First-principles data

| compound | system | functional | remark | result |
|---|---|---|---|---|
| V_O–NH complex near the a-SiO2/a-InGaZnO4 interface (model 2) | d_int = 5.7 Å (in a-SiO2, from interface #2) | HISS | one site in one model; shallow levels aren't counted | q for E_VBM ≤ EF ≤ E_CBM in a-InGaZnO4 0.00 e |
| the reaction P2* → 2 P* on Si-terminated CoSi2(111) | - | rev-vdW-DF2 | not checked against measurements | energy change of the surface reaction, each species adsorbed on its own 0.27 eV |
| methylated amorphous SiO2 (a model of SiOCH), with 2.8 Si-CH3 and 1.4 OH per nm² | triethylaluminium adsorbed on a full inhibitor layer of (dimethylamino)trimethylsilane (bound by SiMe3(NMe2) + H* → SiC3H9* + C2H7N; 0.7 per nm²), 1.45 nm² cell | ωB97M-V//r2SCAN+rVV10 | not checked against measurements; one patch of a glass that a learned potential made; the slab may have a lower form | energy of molecular adsorption, with negative values meaning bound -0.91 eV |
| ZnO | H-vacancy pair (H_i–V_Zn), charge 0, spin 1/2, about C1 symmetry, nucleus: Zn with 4 O at 1.94 to 2.00 Å, 2.0 Å from the atom with the most spin, the lower in isotropic coupling's size of 2 such | r2SCAN on HSE06 geometries | the isotropic part lacks core polarization | a_iso(⁶⁷Zn) -17.0 MHz; ⁶⁷Zn anisotropic hyperfine constant b (A∥ = a + 2b) -1.74 MHz |
| layered hexagonal (held flat) AlN with Y on 25% of the cation sites, with the dopants filling whole columns along c | stress-free, Al36Y12N48 cell | r2SCAN+rVV10 | not checked against measurements | a 3.436 angstrom; lattice constant c 4.541 angstrom |
| amorphous In-Ga-Zn oxide (In:Ga:Zn = 1:1:4) | O atom (bonded to 1 In, 1 Ga and 2 Zn; 2.60 Å from the defect) at an O vacancy holding two H (charge 0; as two H on metals; the missing O was bonded to 1 In and 3 Zn; nearest metals Zn at 1.9 Å, Zn at 2.1 Å, Zn at 2.3 Å, In at 2.6 Å and Zn at 3.1 Å) | LAK on r2SCAN geometries | such values missed their lab check; a learned potential made the glass; the sign means little, as η is near 1 | C_Q (e²qQ/h) of ¹⁷O 2.74 MHz |
| GaN | N self-interstitial (N_i), charge +1, spin 1, about Cs symmetry, nucleus: Ga with 4 N at 1.90 to 1.96 Å, 1.96 Å from the atom with the most spin | DD-PBE0 on HSE06 geometries | - | ⁶⁹Ga quadrupolar coupling constant CQ 43.8 MHz; spin density integrated over the atom's Voronoi cell 0.034 electrons |
| adsorbate-free Rh(111) | O atom (bonded to C, and to 2 Rh of the surface) of intact adsorbed HCHO, at a coverage of 1.01/nm² | PBEsol ΔSCF on r2SCAN+rVV10 geometries | - | O 1s core-level binding energy relative to EF (calibrated against one experimental peak) 530.75 eV |
| gaseous Zr(OH)⁻ | triplet, anion of: hydroxozirconium | ωB97M-V//ωB97X-D3(BJ) | the singlet is spin-contaminated, so the true gap is probably about twice this | singlet energy relative to the triplet (without ZPE) 0.29 eV |
| gas-phase dissociation GeCp(OH)⁻ (rearranged) → Ge(OH)⁻ + Cp | - | ωB97M-V//ωB97X-D3(BJ) | not checked against measurements | ΔE_diss(0 K) 2.51 eV |
| bare TiN(100) slab | reaction WCl5 → WCl4* + Cl* at a full inhibitor layer of butanethiol (bound by BuSH → C4H9S* + ½ H2; 5.6 per nm²), A = 1.78 nm² per cell | rev-vdW-DF2//r2SCAN+rVV10 | not checked against measurements; other bonds change too; the inhibitors move aside, over an unknown barrier; the reference layer relaxed to a lower form | adsorbed-product state energy with respect to the isolated reactants 1.15 eV |
| GaAs | substitutional B on the Ga site (BGa), neutral, defect concentration 1 × 10²⁰ cm⁻³ | HSE06 (partly with r2SCAN force constants) + T-matrix and Boltzmann transport | the same calculation in r2SCAN missed its lab check | average mass-only phonon-defect scattering rate at 0.5 THz 0.0072 ns⁻¹; average mass-only phonon-defect scattering rate at 1 THz 0.13 ns⁻¹; average mass-only phonon-defect scattering rate at 1.5 THz 0.76 ns⁻¹; average mass-only phonon-defect scattering rate at 2 THz 4.1 ns⁻¹; average mass-only phonon-defect scattering rate at 3 THz 36 ns⁻¹; average mass-only phonon-defect scattering rate at 4 THz 14 ns⁻¹ |
| interstitial F in a stack of monoclinic ZrO2(010) between TiN(001) electrodes | 1.9 Å from the electrode's outer plane at interface 1, 9.2×10¹³ per cm² | LAK | one site in one model; the defect moves or rebonds away from this site | Bader electrons gained by the electrode from the defect -0.42; fluorine Bader charge -0.81 e |
| amorphous InGaZnO4 (cooled at 270 K/ps) | Ga atom (bonded to 4 O at 1.82 to 1.91 Å), defect-free, quenched sample 1 | HSE06 on r2SCAN geometries | such values missed their lab check; a learned potential made the glass | C_Q(⁷¹Ga) 19.0 MHz |
| silicon wet-etch step in which aqueous HF breaks the Si-O bond of the model cluster Si(SiH3)3-OH | plus 3 explicit H2O, etchant conc. 1 M, proceeding associatively | LC-ωPBE-D3(BJ)/SMD//B3LYP-D4 | this method missed its lab check; in ωB97M-V/SMD it lies below a neighboring minimum, so is no barrier from that side | ΔG_TS2 (Si-O breaking + 2 H transfers, T = 25 °C, relative to the free reactants) 63.6 kJ/mol |
| NH2⁻ formation from gaseous CoF(NH2) by electron-induced ion-pair dissociation, leaving CoF⁺ | - | ωB97M-V//ωB97X-D3(BJ) | not checked against measurements | thermochemical reaction threshold ΔE(0 K) 11.48 eV |
| amorphous In-Ga-Zn-O (In:Ga:Zn = 10:1:1) | 17 O atoms (those within 4 Å of the defect) at an O vacancy holding two H (charge 0; as two H on metals; the missing O was bonded to 4 In; nearest metals In at 2.1 Å, In at 2.2 Å, In at 2.3 Å, In at 2.3 Å and In at 3.4 Å) | r²SCAN | not checked against measurements; a learned potential made the glass | initial-state ⟨EB(defect) − EB(no defect)⟩ for the O 1s level of the same atoms 0.02 eV |
| gas-phase ion-pair dissociation e⁻ + GaF2 → GaF⁺ + F⁻ + e⁻ | - | B2GP-PLYP-D3(BJ)//ωB97X-D3(BJ) | not checked against measurements | thermochemical reaction threshold ΔE(0 K) 10.08 eV |
| clean ruthenium (0001) surface | reaction HfCpCl3 → Hf(C5H5)Cl2* + Cl* (HfCpCl3 = trichloro(cyclopentadienyl)hafnium) at a full inhibitor layer of butanethiol (bound by BuSH → C4H9S* + ½ H2; 5.7 per nm²), less one molecule per cell,, A = 1.57 nm² per cell | optB88-vdW//r2SCAN+rVV10 | not checked against measurements; the inhibitors move aside, over an unknown barrier | adsorbed-product state energy with respect to the isolated reactants 0.16 eV |
| gas-phase reaction Ca(guan)2 → Ca(guan) + guan | guan: N,N'-diisopropyl-2-dimethylamidoguanidinato | ωB97M(2)//PBE0-D3(BJ) | not checked against measurements | reaction enthalpy for bond cleavage at 298 K 416.2 kJ/mol |
| Ta(NH2)Cl3* → Ta(NH)Cl3* + H* on the N-terminated ε-TaN(10-11) surface | - | rev-vdW-DF2 | this method missed its lab check; the saddle is mainly another motion than the bond's breaking; further bonds break past the saddle | activation energy from the adsorbed reactant 0.87 eV |
| toluene adsorbed on hydroxylated α-Al2O3(0001), with 15.3 bridging OH per nm² | coverage 0.73 per nm², intact | r2SCAN+rVV10 | not checked against measurements | adsorbate binding energy Eb (more negative = stronger binding) -0.64 eV |
| gas-phase dissociative ionization e⁻ + Hf(NH2)(NMe2) → Hf(NMe2) + NH2⁺ + 2 e⁻ | - | r2SCAN-D4//ωB97X-D3(BJ) | not checked against measurements | thermochemical reaction threshold ΔE(0 K) 15.26 eV |
| Si0.5Ge0.5(100)-(2×1) slab with one Cl adsorbed on each atom of the surface dimers | reaction Cl* + GeH4 → H* + GeH3Cl, A = 1.22 nm² per cell | r2SCAN+rVV10 | this method missed its lab check on barriers; one random arrangement of the alloy | energy barrier with respect to the adsorbed state 1.40 eV; energy of the transition state with respect to the separated reactants 1.26 eV |